Simulation summary

formula; system; method; remark; result
rutile cell of 8 TiO2 formula units with 1 Ti replaced with Mg and 1 O atom removed; lowest arrangement found, (101) film clamped to the lattice of RuO2, space group P1, the ideal rutile cell's axes, single domain at 0 K and fixed strain; DFT (LDA); "the same calculation in r2SCAN+rVV10 missed its lab check; for one orientation of the dopants; undoped rutile TiO2 comes out much too soft"; "out-of-plane dielectric constant between fields of ±1 MV/cm 69.6; field-induced polarization perpendicular to the film at 1 MV/cm, for the stiffer field polarity 5.99 μC cm⁻²; ESD (1 MV/cm, field normal to film, stiffer sense) 2.95 J/cm³"
Ge-substituted rutile TiO2 (1 Ge_Ti per 8-f.u. cell); (101) film clamped to the lattice of IrO2, space group P-1, the ideal rutile cell's axes, single domain at 0 K and fixed strain; r2SCAN+rVV10 with PBEsol's Born charges and ε∞; "this method missed its lab check; undoped rutile TiO2 comes out much too soft"; "out-of-plane dielectric constant between fields of ±1 MV/cm 145; change in out-of-plane polarization from 0 to 1 MV/cm 12.76 μC cm⁻²; out-of-plane energy storage density at 1 MV/cm 6.36 J/cm³"
(Y, Al) co-substituted perovskite SrTiO3 (1 Y on Sr sites and 1 Al on Ti sites per 8 formula units); one quasi-random cell, stress-free, space group P1, pseudocubic axes a ≤ b ≤ c, single domain at 0 K and fixed strain; DFT (LDA); "the same calculation in r2SCAN+rVV10 missed its lab check; the cell is polar, so this may be a frozen ferroelectric's response; omits the quantum motion that keeps real SrTiO3 non-polar"; "ΔD/(ε0 ΔE) along a between E = ±1 MV/cm 113; field-induced polarization along a at 1 MV/cm (stiffer sense) 8.92 μC cm⁻²; stored energy density at 1 MV/cm along a (stiffer field polarity) 3.95 J/cm³; electric-field-induced polarisation at 1 MV/cm along the softer of the ±a directions 10.95 μC cm⁻²; dielectric energy density under 1 MV/cm applied in the more polarizable sense along a 4.88 J/cm³"
Ruddlesden-Popper form of Ca2ZrO4; stress-free, space group Pbca, the ideal Ruddlesden-Popper cell's axes a ≤ b, single domain at 0 K and fixed strain; DFT (LDA); not checked against measurements; "large-signal permittivity along b over ±1 MV/cm 22.8; b-axis polarisation at 1 MV/cm relative to zero field 1.93 μC cm⁻²; energy-storage density W at E = 1 MV/cm (E ∥ b) 0.97 J/cm³"
Ruddlesden-Popper Ca2HfO4; stress-free, space group Pbca, the ideal Ruddlesden-Popper cell's axes a ≤ b, single domain at 0 K and fixed strain; DFT-PBEsol; not checked against measurements; "large-signal permittivity along b over ±1 MV/cm 20.9; b-axis polarisation at 1 MV/cm relative to zero field 1.76 μC cm⁻²; energy-storage density W at E = 1 MV/cm (E ∥ b) 0.88 J/cm³"
anatase-type GeO2; stress-free, space group I41/amd, the ideal anatase cell's axes a ≤ b, single domain at 0 K and fixed strain; DFT-PBEsol; the same calculation in r2SCAN+rVV10 missed its lab check; "large-signal permittivity along b over ±1 MV/cm 13.7; b-axis polarisation at 1 MV/cm relative to zero field 1.13 μC cm⁻²; energy-storage density W at E = 1 MV/cm (E ∥ b) 0.56 J/cm³"
perovskite CaHfO3; (001) film at -3% biaxial strain, space group P21/m, pseudocubic axes a ≤ b, single domain at 0 K and fixed strain; r2SCAN+rVV10 with PBEsol's Born charges and ε∞; not checked against measurements; "out-of-plane dielectric constant between fields of ±1 MV/cm 30.8; change in out-of-plane polarization from 0 to 1 MV/cm 2.64 μC cm⁻²; out-of-plane energy storage density at 1 MV/cm 1.32 J/cm³"
a (001) superlattice of rutile TiO2 and SnO2; 1 and 1 cation planes in turn, stress-free, space group Cmm2, the ideal rutile cell's axes a ≤ b, single domain at 0 K and fixed strain; DFT-PBEsol; "the same calculation in r2SCAN+rVV10 missed its lab check; undoped rutile TiO2 comes out much too soft"; "cross-plane relative permittivity εr between applied fields of ±1 MV/cm 44.9; polarization induced by 1 MV/cm (normal to the layers, in the stiffer sense) 3.28 μC/cm²; energy density stored at 1 MV/cm (normal to the layers, in the stiffer sense) 1.58 J/cm³; polarization induced by 1 MV/cm (normal to the layers, in the softer sense) 4.49 μC/cm²; energy density stored at 1 MV/cm (normal to the layers, in the softer sense) 2.41 J/cm³"
rutile TiO2; (101) film at +2% biaxial strain, space group P1, the ideal rutile cell's axes, single domain at 0 K and fixed strain; DFT-PBEsol; "the same calculation in r2SCAN+rVV10 missed its lab check; seems to include a switch that may be irreversible; undoped rutile TiO2 comes out much too soft"; "out-of-plane dielectric constant between fields of ±1 MV/cm 425; field-induced polarization perpendicular to the film at 1 MV/cm, for the stiffer field polarity 37.44 μC cm⁻²; ESD (1 MV/cm, field normal to film, stiffer sense) 14.67 J/cm³"
rutile cell of 16 TiO2 formula units with 2 Ti replaced with Gd and 1 O atom removed; lowest arrangement found, stress-free, space group P1, the ideal rutile cell's axes a ≤ b, single domain at 0 K and fixed strain; DFT (LDA); "the same calculation in r2SCAN+rVV10 missed its lab check; the rutile cell is partly reconstructed; the rutile cell can't hold a distortion that may lower it; seems to include a switch that may be irreversible; the cell is polar, so this may be a frozen ferroelectric's response; undoped rutile TiO2 comes out much too soft"; "ΔD/(ε0 ΔE) along c between E = ±1 MV/cm 193; induced polarization at 1 MV/cm in the stiffer direction along the c axis 9.77 μC cm⁻²; energy storage density at 1 MV/cm in the stiffer direction along the c axis 4.50 J/cm³; P_ind (1 MV/cm, c axis, softer polarity) 24.24 μC cm⁻²; energy storage density at 1 MV/cm in the softer direction along the c axis 10.60 J/cm³"
perovskite SrTiO3; (001) film clamped to the lattice of CaRuO3, space group I4cm, pseudocubic axes a ≤ b, single domain at 0 K and fixed strain; DFT (LDA); "the same calculation in r2SCAN+rVV10 missed its lab check; seems to include a switch that may be irreversible; the cell is polar, so this may be a frozen ferroelectric's response; omits the quantum motion that keeps real SrTiO3 non-polar"; "out-of-plane dielectric constant between fields of ±1 MV/cm 276; field-induced polarization perpendicular to the film at 1 MV/cm, for the stiffer field polarity 5.63 μC cm⁻²; ESD (1 MV/cm, field normal to film, stiffer sense) 2.60 J/cm³"
rutile cell of 16 TiO2 formula units with 2 Ti replaced with Al and 1 O atom removed; lowest arrangement found, (001) film at -2% biaxial strain, space group Fmm2, the ideal rutile cell's axes a ≤ b, single domain at 0 K and fixed strain; DFT (LDA); "the same calculation in r2SCAN+rVV10 missed its lab check; the rutile cell can't hold a distortion that may lower it; functionals disagree on whether it's polar; the cell is polar, so this may be a frozen ferroelectric's response; undoped rutile TiO2 comes out much too soft"; "out-of-plane dielectric constant between fields of ±1 MV/cm 183; change in out-of-plane polarization from 0 to 1 MV/cm 16.08 μC cm⁻²; out-of-plane energy storage density at 1 MV/cm 6.86 J/cm³"
perovskite GdScO3; (001) film at -3% biaxial strain, space group P21/m, pseudocubic axes a ≤ b, single domain at 0 K and fixed strain; DFT-PBEsol; not checked against measurements; "out-of-plane dielectric constant between fields of ±1 MV/cm 32.5; change in out-of-plane polarization from 0 to 1 MV/cm 2.79 μC cm⁻²; out-of-plane energy storage density at 1 MV/cm 1.39 J/cm³"
TiO2 (anatase, 8 f.u.) with Ti partially replaced by 2 In and 1 W; lowest arrangement found, stress-free, space group P1, the ideal anatase cell's axes a ≤ b, single domain at 0 K and fixed strain; DFT (LDA); "the same calculation in r2SCAN+rVV10 missed its lab check; the cell is polar, so this may be a frozen ferroelectric's response"; "large-signal permittivity along b over ±1 MV/cm 53.6; induced polarization along b at 1 MV/cm (stiffer sense) 4.17 μC cm⁻²; stored energy density at 1 MV/cm along the b axis for the stiffer field polarity 1.92 J/cm³; P(1 MV/cm) − P(0) along the softer sense of b 5.13 μC cm⁻²; dielectric energy density at 1 MV/cm applied in the more easily polarised sense of the b axis 2.44 J/cm³"
Ruddlesden-Popper Sr2TiO4 with 1 Hf for Ti in 4 formula units; stress-free, space group P4/m, the ideal Ruddlesden-Popper cell's axes a ≤ b, single domain at 0 K and fixed strain; DFT-PBEsol; the same calculation in r2SCAN+rVV10 missed its lab check; "large-signal permittivity along b over ±1 MV/cm 87.3; b-axis polarisation at 1 MV/cm relative to zero field 7.64 μC cm⁻²; energy-storage density W at E = 1 MV/cm (E ∥ b) 3.30 J/cm³"
perovskite-type BaTiO3; (001) film at +3% biaxial strain, space group Amm2, pseudocubic axes a ≤ b, single domain at 0 K and fixed strain; DFT (LDA); "the same calculation in r2SCAN+rVV10 missed its lab check; the cell is polar, so this may be a frozen ferroelectric's response"; "out-of-plane dielectric constant between fields of ±1 MV/cm 64.9; change in out-of-plane polarization from 0 to 1 MV/cm 5.66 μC cm⁻²; out-of-plane energy storage density at 1 MV/cm 2.79 J/cm³"